When cubic Ga4Pt (Im-3m) is calculated with DFT-r2SCAN, the formation enthalpy is -0.1 eV atom⁻¹.
When RuOsGe3 (P-4c2) is calculated with DFT-r2SCAN, the electronic dielectric constant is 21.70.
When tetragonal TaCu2NaSe4 (P-42m) is calculated with r2SCAN+rVV10, the formation enthalpy is -0.7 eV atom⁻¹.
When hexagonal InAg3 (P6_3/mmc) is calculated with DFT-r2SCAN, the minimum eigenvalue of the electron-phonon resistivity tensor ρe-ph at 300 K is 5.70 micro-ohm cm, the resistivity anisotropy ρ_max/ρ_min is 1.24, the electrical resistivity due to phonon scattering at 77 K, calculated with Ziman's formula and the r2SCAN functional is 1.39 micro-ohm cm, the phonon-limited temperature coefficient of resistivity α (r2SCAN, 300 K) is 0.343 % per K, the r2SCAN Drude scattering time τ at 300 K is 11.8 fs and the r2SCAN plasma frequency is 7.97 eV.
When tetragonal Be3Cu2Fe (P4/mmm) is calculated with DFT-r2SCAN, the mass per unit volume is 6.09 g/cm³, the cohesion energy is 4.07 eV atom⁻¹ and the density of states at the Fermi energy is 0.298 per eV per atom.
When orthorhombic WZnNaN3 (Cmme) is calculated with DFT-r2SCAN, the formation enthalpy is -0.4 eV atom⁻¹.
When RbAuBr3 (C2/m) is calculated with r2SCAN+rVV10, the theoretical Kane energy at the minimum direct band gap is 2.97 eV.
When monoclinic ordered Sn0.5Ge0.5ClF (P2_1) is calculated with r2SCAN+rVV10, the energy above the convex hull of competing phases is 15 meV/atom.
When rhombohedral PbTl2GeI6 (R3) is calculated with DFT-r2SCAN, the mass per unit volume is 5.47 g/cm³, the energy above the convex hull of competing phases is 39 meV/atom and the cohesion energy is 2.42 eV atom⁻¹.
We ran r2SCAN+rVV10 on rhombohedral HfLiS2 (R-3m) and found that its theoretical band gap Eg is 0.0 eV.
We ran DD-r2SCANH with spin-orbit coupling on wolframite-type TaGaO4 and found that its minimum direct energy gap less the fundamental gap with the dielectric-dependent hybrid DD-r²SCANH is 0.20 eV.
We ran time-dependent r2SCAN on cubic PtCr3 (Pm-3n) and found that its energy loss at the strongest EEL peak by time-dependent density functional theory is 25.6 eV.